DFT results

compound & symmetry & case & functional & remark & isotropic hfcc a(³¹P) [MHz] & b(³¹P) (A∥ = a + 2b) [MHz] \\
\hline
indium monophosphide & - & As substituting for In (AsIn), charge +1, spin 1/2, about Td symmetry, nucleus: P with 4 In at 2.56 to 2.57 Å, 4.23 Å from the atom with the most spin, mean of 12 alike & r2SCAN on HSE06 geometries & the isotropic part lacks core polarization & 21.4 & 3.52 \\
zinc-blende GaP & F-43m & O on P's site next to S on P's site, charge +1, spin 1/2, about Cs symmetry, nucleus: P with 4 Ga at 2.36 Å, 5.98 Å from the atom with the most spin, mean of 2 alike & r2SCAN on HSE06 geometries & this charge is never the stable one; the isotropic part lacks core polarization & 48.2 & 5.80 \\
ZrSiO4 & I41/amd & F on O's site next to P on Si's site, charge +1, spin 1/2, about Cs symmetry, nucleus: P with 3 O at 1.54 Å, part of the defect and with the most spin & DD-PBE0 on HSE06 geometries & this charge is never the stable one; the isotropic part lacks core polarization & 2428 & 173 \\